First-principles data

| Crystal | System | Method | Remark | NQCC C_Q for ¹⁷O [MHz] |
|---|---|---|---|---|
| non-crystalline InGaZnO$_4$ | O atom (bonded to 1 Ga and 3 Zn; 3.41 Å from the defect) at interstitial H (charge -1; as a hydroxyl; nearest metals Zn at 2.3 Å, Ga at 2.4 Å, Zn at 2.6 Å, Ga at 2.7 Å and Zn at 2.7 Å) | LAK on r2SCAN geometries | such values missed their lab check; a learned potential made the glass; the structure isn't a minimum in HSE06; it may ionize in a larger cell; metals trap two of the electrons, and in HSE06 such forms are almost never as stable as charge +1; includes a lasting rearrangement of the glass | 2.67 |